Calculated properties

1. MoSi2-type Hf2Cu (I4/mmm), +1.2% uniaxial strain along [001]: DFT-PBEsol mean density of states in a window of roughly ±0.2 eV centred on EF 0.493 states/eV per atom, mean carrier speed at the Fermi energy 4.136 10⁵ m/s, total energy per atom referenced to zero strain 0.738 meV atom⁻¹, uniaxial normal stress (compression negative) 1.280 GPa
2. chromium gallium carbide MAX phase, under uniaxial strain of +3% in the [1-100] direction: r²SCAN+rVV10 mean density of states in a window of roughly ±0.2 eV centred on EF 0.763 states/eV per atom
3. W2Ta3 (Fmmm): DFT-PBEsol mean density of states in a window of roughly ±0.2 eV centred on EF 0.826 states/eV per atom
4. AgCuAl2 (Pmm2), +4.5% [001] uniaxial strain, lateral dimensions fixed: DFT-PBE mean density of states in a window of roughly ±0.2 eV centred on EF 0.286 states/eV per atom, mean carrier speed at the Fermi energy 8.328 10⁵ m/s, total energy per atom referenced to zero strain 11.00 meV atom⁻¹, uniaxial normal stress (compression negative) 4.721 GPa
5. ruthenium mononitride (P-62m), in the TaN lattice: revPBE mean density of states in a window of roughly ±0.2 eV centred on EF 1.072 states/eV per atom, spin polarization near EF 5.56 %, highest spin moment of any atom 0.398 Bohr magnetons
6. Fe2PtCo (Pmmm): WC mean density of states in a window of roughly ±0.2 eV centred on EF 1.103 states/eV per atom, mean carrier speed at the Fermi energy 2.909 10⁵ m/s, spin polarization near EF -44.78 %, highest spin moment of any atom 2.615 Bohr magnetons
7. NbW3O8, 2D form: DFT-PBEsol mean density of states in a window of roughly ±0.2 eV centred on EF 0.111 states/eV per atom
8. InGaSe2Te (R3m): optB88-vdW mean density of states in a window of roughly ±0.2 eV centred on EF 0.246 states/eV per atom
9. TaVCSn (Pmm2), at 10 GPa: DFT-r2SCAN mean density of states in a window of roughly ±0.2 eV centred on EF 0.467 states/eV per atom
10. HgSbTe2 (P-6m2): DFT-PBE (remark: doubtful) mean density of states in a window of roughly ±0.2 eV centred on EF 0.788 states/eV per atom, mean carrier speed at the Fermi energy 3.257 10⁵ m/s
11. AgAlMn2O6 (P4/mmm): DFT-PBE (remark: doubtful) mean density of states in a window of roughly ±0.2 eV centred on EF 0.121 states/eV per atom, spin polarization near EF 98.18 %
12. Hf2ZrSe3Te3 (Cm), under uniaxial strain of +2% in the [010] direction: r²SCAN+rVV10 mean density of states in a window of roughly ±0.2 eV centred on EF 0.100 states/eV per atom
13. Ag2As2S3Te3 (Cm), +1% isotropic strain within the (001) plane: DFT-PBEsol mean density of states in a window of roughly ±0.2 eV centred on EF 0.340 states/eV per atom
14. ordered TiSi0.5Sn0.5 (Pmmm): WC mean density of states in a window of roughly ±0.2 eV centred on EF 0.655 states/eV per atom
15. Ca2PdHgO4 (P4/mmm): DFT (LDA) (remark: doubtful) mean density of states in a window of roughly ±0.2 eV centred on EF 0.179 states/eV per atom
16. CoNi3 (I4/mmm): DFT-r2SCAN mean density of states in a window of roughly ±0.2 eV centred on EF 1.149 states/eV per atom, mean carrier speed at the Fermi energy 2.825 10⁵ m/s, spin polarization near EF -76.78 %, highest spin moment of any atom 1.918 Bohr magnetons; vs lab value: CoNi3 (Fm-3m): ordered moment = 1.9 μB (for Co, neutron diffraction)